DFT results

Crystal & Space group & Case & Theory & Result & observed \\
\hline
CoPtNi2Si5 & Imm2 & - & vdW-DF-cx & computed band gap 0.0 eV & - \\
tetragonal Co2 Hf2 Pt1 & No. 127 & - & DFT-PBEsol & transverse speed of sound in a polycrystal 1.924 km/s; elastic Debye temperature 261.8 K & - \\
TeO2 & Ima2 & +3% shear strain between [001] and [100] & LAK & computed band gap 3.3 eV & unstrained TeO2 (P41212): optical gap = 3.5 eV \\
monoclinic Co2 Cr1 Te4 & No. 12 & - & PBEsol+SOC & magnetic moment 0.5 μB per atom & - \\